Calculated properties

Within revTPSS, AgPdAl₂ (Fm-3m) is found to have a calculated E_gap of 0.00 eV.
W₄Ti₃ (R3m) was studied in MACE-MPA-0 (machine-learned potential), where its incompressibility equals 195 GPa.
PbB₂GeO₆ (R-3) was studied in r2SCAN meta-GGA, where its atomic volume equals 11.0 A^3/atom.
V₂PdCu (P4/mmm) was studied in DFT-LDA, where its ΔEf equals -0.02 eV per atom.
La₂ZnNiO₆ (R-3) was studied in HSE06 hybrid DFT, where its calculated E_gap equals 2.31 eV.
Zr₂N₂O (I4/mmm) was studied in PET-MAD-S 1.6 (machine-learned potential), where its lowest optical phonon frequency at Γ (imaginary shown as negative) equals 160.3 cm⁻¹, its mean phonon thermal conductivity κph at a temperature of 300 K equals 20.31 W/m-K, its lattice thermal conductivity perpendicular to the c axis at 300 K equals 23.64 W/m-K, its c-axis lattice thermal conductivity at 300 K equals 13.63 W/m-K and its κl,avg (300 K, no isotope scattering) equals 20.60 W/m-K.
Zn₂STe (R3m) (+1.8% shear strain between [0001] and [1-100]) was studied in r2SCAN meta-GGA, where its E_strain equals 0.606 meV/atom and its shear stress component equals 0.452 GPa.
Al₄NP₂As (Pm) was studied in r2SCAN meta-GGA, where its unit-cell edge length a equals 6.043 Å, its length of lattice vector b equals 3.691 Å, its unit-cell edge length c equals 6.455 Å, its calculated density equals 2.986 g/cm³, its average nearest-neighbour interatomic distance equals 2.154 Å and its lattice parameter β (conventional cell) equals 90.34 °.